Calculated properties

When TaCl5 adsorbed on clean Ru(0001) surface (lateral cell area: 1.01 nm²) is calculated with r2SCAN+rVV10, the energy of molecular adsorption, with negative values meaning bound is -4.08 eV.
When tetrakis(dimethylamido)hafnium adsorbed on a full inhibitor layer of CF3COOH (bound by CF3COOH + OH* → C2O2F3* + H2O; 3.4 per nm²), less one molecule per cell, on amorphous SiO2 surface with an OH density of 4.1 nm⁻² (lateral cell area: 1.45 nm²) is calculated with r2SCAN+rVV10 (remark: not checked against measurements; one patch of a glass that a learned potential made; the slab has a lower form), the energy of molecular adsorption, with negative values meaning bound is -0.70 eV.
When H2 adsorbed on amorphous Si3N4 with 4.3 NH2 and 4.3 NH per nm², carrying the product of N-H* + Ru(EtCp)(dmpd) → N-Ru(EtCp)* + Hdmpd (lateral cell area: 1.16 nm²) is calculated with r2SCAN+rVV10 (remark: not checked against measurements; includes a rearrangement of the surface; one patch of a glass that a learned potential made; the precursor's own reaction is doubtful; the reference surface relaxed to a lower form; the slab has a lower form), the energy of molecular adsorption, with negative values meaning bound is -0.30 eV.
When Hf(NO3)4 adsorbed on amorphous HfO2 surface with an OH density of 6.7 nm⁻² (lateral cell area: 1.19 nm²) is calculated with optB88-vdW//r2SCAN+rVV10 (remark: not checked against measurements; a lower, reacted state exists; one patch of a glass that a learned potential made), the energy of molecular adsorption, with negative values meaning bound is -2.38 eV.
When HfCl4 adsorbed on a full inhibitor layer of hexafluoroacetylacetone (enol) (bound by Hhfac → C5HO2F6* + ½ H2; 2.0 per nm²), less one molecule per cell, on clean W(110) surface (lateral cell area: 1.48 nm²) is calculated with rev-vdW-DF2//r2SCAN+rVV10 (remark: not checked against measurements), the energy of molecular adsorption, with negative values meaning bound is -2.04 eV.
We ran optB88-vdW//r2SCAN+rVV10 on MoCl5 adsorbed on a full inhibitor layer of butanethiol (bound by BuSH → C4H9S* + ½ H2; 5.9 per nm²) on clean Mo(110) surface (lateral cell area: 1.54 nm²) (remark: not checked against measurements; it binds more strongly between the inhibitors; the adsorbed precursor is ionized, so this holds only at about one per cell) and found that its energy of molecular adsorption, with negative values meaning bound is -1.53 eV.
When MoO2Cl2 adsorbed on a full inhibitor layer of butylamine (bound by BuNH2 + OH* → C4H10N* + H2O; 3.6 per nm²), less one molecule per cell, on amorphous Al2O3 surface with an OH density of 7.2 nm⁻² (lateral cell area: 1.11 nm²) is calculated with optB88-vdW//r2SCAN+rVV10 (remark: not checked against measurements; one patch of a glass that a learned potential made; the slab has a lower form), the energy of molecular adsorption, with negative values meaning bound is -1.24 eV.